According to HSE06, the MnFe<sub>2</sub>PdNi<sub>2</sub>(110) surface [P4mm, #99] (slab thickness = 3.7 Å) has a net magnetic moment μ of 2.2 μB per atom.
At the HISS level, the LaCu<sub>2</sub>GaGe(100) surface [P4/nmm, #129] (slab thickness = 8.4 Å) shows an average DOS within approximately ±0.2 eV of the Fermi level of 0.575 states/eV per atom.
At the r2SCAN level, bromine on the oxygen site in paratellurite (tellurium(IV) oxide) (1 out of 16) (remark: doubtful) shows a max. atomic spin moment m<sub>s</sub> of 0.160 Bohr magnetons.
According to MACE-MPA-0 (machine-learned potential), the (010) surface of Ba3Ag5 [Cmcm] (11.6 Å film) has a specific surface energy of 0.4 J/m^2.
At the PBEsol level, oxygen replacing nitrogen (site 3 of 6) in CN6Nb6W [Cm, #8] (1 of 12 replaced) shows an average DOS within approximately ±0.4 eV of the Fermi level of 0.105 states/eV per atom.
At the LDA level, C substituting for As (site 1 of 4) in Ga2AlBAs4 [Cm] (1 in 36) (remark: doubtful: it includes the strain energy of another functional's geometry) shows an energy of substitution of 1.6 eV.
At the r2SCAN level, Ti6CuAl2 [P-62m] shows an elastic constant C<sub>33</sub> of 207.3 GPa, an elastic constant C<sub>44</sub> of 79.48 GPa, a polycrystalline Poisson's ratio ν (Hill average) of 0.265, a v<sub>L</sub> (polycrystal) of 6.977 km/s, a transverse elastic wave velocity in the polycrystal of 3.944 km/s and an elastic-constant Debye temperature T<sub>D</sub> of 514.7 K.
At the MACE-MPA-0 (machine-learned potential) level, Pt<sub>5</sub>Cu [C2/m, #12] shows an atomic volume of 15 Å³/atom.
According to r2SCAN, neutral selenium on the tin site in a sheet of Hf<sub>2</sub>SnSe<sub>6</sub> (cell size N<sub>atoms</sub> = 36) has an EA of 5.4 eV.
According to optPBE-vdW, neutral tantalum on the tin site in TaSn<sub>2</sub> [I4/mcm, #140] (cell size N<sub>atoms</sub> = 24) has an average DOS within approximately ±0.4 eV of the Fermi level of 0.521 states/eV per atom.
According to PBEsol, YScSe<sub>2</sub> [P-3m1, #164] has an elastic-constant Debye temperature T<sub>D</sub> of 352.0 K.
At the LDA level, the HgZn<sub>2</sub>S<sub>3</sub>(100) surface [Imm2, #44] (slab thickness = 3.9 Å) shows an EA of 4.0 eV.